Computed values

crystal, space group, system, theory, remark, surface formation energy [J m⁻²], experimental value
Sc3InN4, C2/m, "(010) surface, 4.8 Å film", DFT (PBEsol), -, 2.79, -
cesium lithium chloride Cs₂LiCl₃, Cmcm, "(110) surface, 4.2 Å slab", PET-OMAD-S (machine-learned potential), -, 0.15, -
WAs2, C2/m, "(100) surface, 12.0 Å film", PET-OMat-S (machine-learned potential), -, 1.09, -
fcc cobalt, -, "(111) surface, 8.1 Å slab", DFT (PBE), -, 2.05, Co (Fm-3m): mean surface energy = 1.95 J/m² (solid at melting point)
tantalum molybdenum nitride TaMo₃N₄, P3̄m1, "(101̄0) surface, 7.4 Å slab", PET-OMAD-S (machine-learned potential), -, 1.96, -
FeCo₂ intermetallic, P6̄m2, "(112̄0) surface, 6.1 Å slab", r2SCAN meta-GGA, doubtful: it includes the strain energy of another functional's geometry, 2.00, -
Zr₂AlN MAX phase, -, "(101̄0) surface, 11.2 Å slab", DFT (PBEsol), -, 2.40, -
titanium tantalum carbide TiTaC₂, R3̄m, "(101̄0) surface, 4.5 Å slab", DFT (PBEsol), -, 4.43, -
Hg₂ZnS₂Se, P3m1, "(112̄0) surface, 10.4 Å slab", PET-OMat-S+D3(BJ) (machine-learned potential), -, 0.32, -
HfBiZn intermetallic, P4/mmm, "(110) surface, 6.8 Å slab", DFT (PBE), doubtful: it includes the strain energy of another functional's geometry, 0.83, -
tetragonal Zr₂Fe, -, "(101) surface, 6.3 Å slab", MACE-MPA-0 (machine-learned potential), -, 1.80, -
hcp hafnium, P6₃/mmc, "(112̄0) surface, 6.4 Å slab", PET-MAD-S 1.6 (machine-learned potential), -, 2.12, -
Mn₂CoNi intermetallic, P4/mmm, "(110) surface, 8.1 Å slab", DFT (PBE), doubtful: it includes the strain energy of another functional's geometry, 2.41, -
MgSnN₂ (magnesium tin nitride), R3m, "(112̄0) surface, 8.4 Å slab", r2SCAN meta-GGA, doubtful: it includes the strain energy of another functional's geometry, 1.55, -
CuAl2-type chromium diantimonide, -, "(101) surface, 10.8 Å slab", DFT (PBE), -, 0.59, -
CdBiS₂Br, C2/m, "(100) surface, 13.2 Å slab", MACE-MPA-0 (machine-learned potential), -, 0.25, -
Zn₂SSe, R3m, "(112̄0) surface, 7.9 Å slab", rev-vdW-DF2, doubtful: it includes the strain energy of another functional's geometry, 0.51, -
TaW₂Mo₂ intermetallic, C2/m, "(100) surface, 19.4 Å slab", r2SCAN meta-GGA, -, 3.66, -
ReCoP, Pnma, "(010) surface, 5.7 Å film", vdW-DF-C09, doubtful: it includes the strain energy of another functional's geometry, 2.98, -
cobalt nickel silicide CoNiSi₂, Pmn2₁, "(010) surface, 10.3 Å slab", r2SCAN meta-GGA, doubtful: it includes the strain energy of another functional's geometry, 2.85, -
Pd₂GeSi, Pmn2₁, "(100) surface, 7.0 Å slab", DFT (PBE), -, 1.14, -
MgZnO2, R-3m, "(11-20) surface, 6.0 Å film", PW91, -, 1.93, -
TaAsP, C2/m, "(010) surface, 6.7 Å slab", MACE-MPA-0 (machine-learned potential), -, 1.59, -
Al2Ti, Fm-3m, "(111) surface, 17.8 Å film", DFT (PBE), -, 1.24, -